Calculated properties

Task: estimate the MACE-MPA-0+D3(BJ) (machine-learned potential) result for Sr2ScNbO6 (C2/m).
Answer: Voigt–Reuss–Hill shear modulus 74.21 GPa, polycrystalline Young's modulus (Hill) 191.1 GPa, ν_VRH 0.287, longitudinal sound velocity v_l (polycrystalline) 6.978 km s⁻¹, transverse acoustic velocity v_T in polycrystalline form 3.812 km s⁻¹ and Debye temperature derived from elastic moduli 534.2 K

Task: estimate the DFT (PBEsol) result for HfNb₅S₁₂TaZr (P1).
Answer: Voigt–Reuss–Hill shear modulus 45.01 GPa, polycrystalline Young's modulus (Hill) 110.2 GPa, maximum zone-centre vibrational frequency of the computational cell 425.0 1/cm, ΔH_mix relative to Zr₂TaNb₅S₁₂ (P1) and Hf₂TaNb₅S₁₂ (P1) 0.122 meV atom⁻¹, ν_VRH 0.224 and longitudinal sound velocity v_l (polycrystalline) 4.888 km s⁻¹

Q: What does DFT (PBEsol) give for BaMoO₆SrZn (F4̄3m)?
A: The Voigt–Reuss–Hill shear modulus is 65.60 GPa, the polycrystalline Young's modulus (Hill) is 171.1 GPa, the elastic tensor component C11 is 215.0 GPa, the elastic tensor component C12 is 111.0 GPa and the elastic tensor component C44 is 76.65 GPa.

Q: What does DFT (PBEsol) give for AgK₂NbO₄ (I4̄)?
A: The Voigt–Reuss–Hill shear modulus is 8.83 GPa, the polycrystalline Young's modulus (Hill) is 24.80 GPa, the elastic tensor component C11 is 64.46 GPa, the elastic tensor component C12 is 39.00 GPa and the elastic tensor component C13 is 41.21 GPa.

Q: What does PET-OMat-S (machine-learned potential) give for Sc3RuPt2 (P4/mmm)?
A: The Voigt–Reuss–Hill shear modulus is 55.81 GPa, the polycrystalline Young's modulus (Hill) is 147.4 GPa, the elastic tensor component C11 is 205.9 GPa, the elastic tensor component C12 is 110.8 GPa, the elastic tensor component C13 is 97.97 GPa and the elastic tensor component C33 is 207.8 GPa.

Task: estimate the CAM-B3LYP result for Cl₂I₄SnZr (P1̄).
Answer: Voigt–Reuss–Hill shear modulus 7.59 GPa, polycrystalline Young's modulus (Hill) 18.36 GPa, maximum zone-centre vibrational frequency of the computational cell 270.9 1/cm, ΔH_mix relative to SnZrCl₆ (R3̄) and SnZrI₆ (R3̄) 13.75 meV atom⁻¹, ν_VRH 0.210 and longitudinal sound velocity v_l (polycrystalline) 2.261 km s⁻¹

Q: What does PET-OMAD-S (machine-learned potential) give for AuCHf₂ (R3m)?
A: The Voigt–Reuss–Hill shear modulus is 60.84 GPa, the polycrystalline Young's modulus (Hill) is 161.3 GPa, the elastic tensor component C11 is 235.9 GPa, the elastic tensor component C12 is 103.4 GPa, the elastic tensor component C13 is 113.6 GPa and the elastic tensor component C33 is 258.7 GPa.

Q: What does PET-OMAD-S (machine-learned potential) give for CuLuSe₂ (C2/m)?
A: The Voigt–Reuss–Hill shear modulus is 23.92 GPa, the polycrystalline Young's modulus (Hill) is 62.24 GPa, the ν_VRH is 0.301, the longitudinal sound velocity v_l (polycrystalline) is 3.296 km s⁻¹, the transverse acoustic velocity v_T in polycrystalline form is 1.758 km s⁻¹ and the Debye temperature derived from elastic moduli is 211.0 K.

Task: estimate the DFT (PBEsol) result for CaCs₂Mg₂S₄ (C2/m).
Answer: Voigt–Reuss–Hill shear modulus 17.77 GPa, polycrystalline Young's modulus (Hill) 44.41 GPa, ν_VRH 0.250, longitudinal sound velocity v_l (polycrystalline) 4.044 km s⁻¹ and transverse acoustic velocity v_T in polycrystalline form 2.336 km s⁻¹

Task: estimate the DFT (PBEsol) result for O₆SrV₂ (C2/m).
Answer: Voigt–Reuss–Hill shear modulus 19.65 GPa, polycrystalline Young's modulus (Hill) 47.39 GPa, ν_VRH 0.206, longitudinal sound velocity v_l (polycrystalline) 4.048 km s⁻¹ and transverse acoustic velocity v_T in polycrystalline form 2.464 km s⁻¹

Task: estimate the DFT (PBEsol) result for In₅P₄Sb (I4̄m2).
Answer: Voigt–Reuss–Hill shear modulus 28.18 GPa, polycrystalline Young's modulus (Hill) 73.16 GPa, elastic tensor component C11 104.5 GPa, elastic tensor component C12 29.98 GPa, elastic tensor component C13 47.67 GPa and elastic tensor component C33 83.95 GPa

Q: What does PET-OMAD-S (machine-learned potential) give for Ga₃In₂S₂ (R3̄m)?
A: The Voigt–Reuss–Hill shear modulus is 10.09 GPa, the polycrystalline Young's modulus (Hill) is 28.58 GPa, the elastic tensor component C11 is 63.59 GPa, the elastic tensor component C12 is 56.69 GPa, the elastic tensor component C13 is 41.56 GPa and the elastic tensor component C33 is 111.8 GPa.